Calculated properties

* Zr2NiIr3 (space group #166): PET-OMat-S (machine-learned potential) E_f -0.69 eV per atom
* VMoSi (space group #189), (10-10) surface, 11.5 Å film: PBEsol D(E) averaged from about 0.2 eV below to about 0.2 eV above E_F 0.757 states/eV per atom
* Ag2SiTe3 (space group #36): SevenNet-0 (machine-learned potential) atomic volume 31.3 Å³ per atom
* Ta5Mo (space group #12): HSE06 calculated band-gap energy 0.00 eV
* CuSnSbSe3 (space group P21/m), neutral Sb vacancy, 24-atom cell, from the pure elements: PET-OMat-S (machine-learned potential) E_form 0.95 eV
* K2AuI2Br3 (space group #1): mBEEF (remark: doubtful: it includes the strain energy of another functional's geometry) E_mix (ref. K2AuI5 and K2AuBr5, both C2/m) 4.245 meV per atom
* NbCo4Al (space group #216), Zn dopant on an Al site, 1 in 4: PET-OMat-S (machine-learned potential) energy of substitution 0.79 eV
* SrMnF5 (space group #15): PBEsol (remark: not the ground state) largest atomic spin magnetic moment 3.308 μB